Formula & System & Functional & Remark & Result \\
\hline
zincblende boron arsenide & substitutional oxygen on the arsenic site, off-centre O configuration, q = +1, n_def = 1 × 10^20 cm^-3, phonon–electron scattering omitted & r2SCAN + T-matrix and Boltzmann transport & this method missed its lab check on dopants that give free carriers & average defect scattering rate of 1.5 THz phonons from mass contrast alone 0.13 ns⁻¹; average defect scattering rate of 2 THz phonons from mass contrast alone 0.40 ns⁻¹; average defect scattering rate of 3 THz phonons from mass contrast alone 1.9 ns⁻¹; average defect scattering rate of 4 THz phonons from mass contrast alone 6.4 ns⁻¹; average defect scattering rate of 6 THz phonons from mass contrast alone 37 ns⁻¹; average defect scattering rate of 8 THz phonons from mass contrast alone 60 ns⁻¹ \\
Si at the fcc Ir Σ9 (114)[1-10] symmetric tilt GB & areal solute density 1/1.25 nm⁻² & PBEsol & the same calculation in r2SCAN missed its lab check & E_seg at the most favorable segregation site, relative to a substitutional site in bulk Ir (negative if bound) -0.89 eV \\